First-principles data

Crystal & Space group & Case & Method & Result & experimental value \\
\hline
triclinic Cd2CuP2O8 & P-1 & (001) facet, 6.5 Å thick layer & rVV10+U+SOC & valence band maximum below the vacuum level 7.13 eV & - \\
NbCo5PtAl & Amm2 & - & r2SCAN meta-GGA & cell volume per atom 12.5 Å^3/atom & - \\
tetragonal Fe4Pd4Ni & I4/mmm & - & EAM (force field) & cell volume per atom 13.1 Å^3/atom & - \\
MnCo2Ge & Fm-3m & - & BEEF-vdW & net magnetization 1.25 μB per atom & saturation moment per atom 1.33 μB (bulk) \\